Calculated properties

With MACE-MPA-0 (machine-learned potential), we obtain for the Ni₂Pd₃PtSi₃ (010) surface (Amm2, orthorhombic) (10.6 Å thick layer) a surface energy γ of 1.70 J/m².
Calculations on a thin (101̄0)-oriented layer of Nb₂TaN₃ (thickness ≈ 7 Å, indexed as {11-20} in the underlying hexagonal cell, C substituted for the outermost N) with HSEsol (remark: doubtful: this k-mesh is coarse for a metal) yield a work function Φ of 4.39 eV.
Calculations on a (001) film of KI (about 10 Å thick, with Cs for the outermost K) with r²SCAN+D4 yield an E_vac − E_VBM of 4.97 eV.
With PBEsol, we obtain for v_Hf (q = 0) (site 1 of 2) in NbHf₃O₈ (Pmm2, orthorhombic) (calculated in a cell of 24 atoms) (remark: doubtful) an electronic density of states near the Fermi level (within about 0.4 eV) of 0.361 states/eV per atom.
Calculations on Si₂CGe (I4̄2d, tetragonal) with LDA yield a formation enthalpy of 0.12 eV atom⁻¹.
With AM05, we obtain for WAu3 (Fm-3m) a formation enthalpy of 0.54 eV atom⁻¹.
Calculations on the (100) surface of CaMgH4 (P21/m) (5.8 Å film) with PBE+D4 yield an E_vac − E_VBM of 5.69 eV.
Calculations on tetragonal WSi₂ (with -3.6% equibiaxial strain applied parallel to (001)) with PBEsol yield an electronic density of states near the Fermi level (within about 0.4 eV) of 0.158 states/eV per atom.